gaseous FeOCl2⁺, sextet, rearranged, cation of: dichlorooxoiron
functional: ωB97X-D3(BJ)
energy of zero-point vibrations: 0.138 eV

gaseous Ga(OH)3⁺, doublet, cation of: trihydroxogallium
functional: ωB97X-D3(BJ)
energy of zero-point vibrations: 1.073 eV
harmonic frequency of the softest vibrational mode: 109 cm⁻¹
largest harmonic wavenumber: 3846 cm⁻¹

gaseous SnH3(OMe)⁺, doublet, cation of: trihydrido(methoxo)tin
functional: ωB97X-D3(BJ)
energy of zero-point vibrations: 1.618 eV

gaseous Au(C2H4), name: (ethylene)gold
functional: ωB97X-D3(BJ)
energy of zero-point vibrations: 1.434 eV
harmonic frequency of the softest vibrational mode: 119 cm⁻¹
largest harmonic wavenumber: 3270 cm⁻¹

gaseous Hf(vinyl)Cl3, name: trichloro(vinyl)hafnium
functional: ωB97X-D3(BJ)
energy of zero-point vibrations: 1.224 eV

gaseous IF2⁺, singlet, cation of: iodine difluoride
functional: ωB97X-D3(BJ)
energy of zero-point vibrations: 0.107 eV

gaseous HfCl2(NH3)⁻, doublet, anion of: amminedichlorohafnium
functional: ωB97X-D3(BJ)
energy of zero-point vibrations: 1.069 eV
harmonic frequency of the softest vibrational mode: 45 cm⁻¹
largest harmonic wavenumber: 3633 cm⁻¹

gaseous V(OiPr)3, name: triisopropoxovanadium
functional: ωB97X-D3(BJ)
energy of zero-point vibrations: 8.051 eV